Calculated properties

According to rev-vdW-DF2//r2SCAN+rVV10, tricarbonyl(trimethylenemethane)ruthenium adsorbed on a full inhibitor layer of pyridine (bound by pyridine → C5H4N* + ½ H2; 4.7 per nm²), less one molecule per cell, on pristine W(110) (1.48 nm² cell) (remark: not checked against measurements) has a non-dissociative adsorption energy (negative if bound) of -0.67 eV. According to optB88-vdW//r2SCAN+rVV10, tricarbonyl(cycloheptatriene)molybdenum adsorbed on a full inhibitor layer of (dimethylamino)trimethylsilane (bound by SiMe3(NMe2) + H* → SiC3H9* + C2H7N; 2.7 per nm²) on amorphous Al₂O₃ with 7.2 OH per 100 Å² of surface (1.11 nm² cell) (remark: not checked against measurements; one patch of a glass that a learned potential made; the slab has a lower form) has a non-dissociative adsorption energy (negative if bound) of -1.02 eV. At the r2SCAN+rVV10 level, RuO4 adsorbed on a full inhibitor layer of acetic acid (bound by AcOH + OH* → C2H3O2* + H2O; 3.4 per nm²), less one molecule per cell, on amorphous SiO₂ with 4.1 OH per 100 Å² of surface (1.45 nm² cell) (remark: not checked against measurements; one patch of a glass that a learned potential made; the slab has a lower form) shows a non-dissociative adsorption energy (negative if bound) of -0.55 eV. At the optB88-vdW//r2SCAN+rVV10 level, RuO4 adsorbed on a full inhibitor layer of benzenethiol (bound by PhSH + NH2* → C6H5S* + NH3; 3.4 per nm²) on amorphous Si3N4 with 4.3 NH2 and 4.3 NH per nm² (1.16 nm² cell) (remark: not checked against measurements; one patch of a glass that a learned potential made; the slab has a lower form) shows a non-dissociative adsorption energy (negative if bound) of -0.43 eV.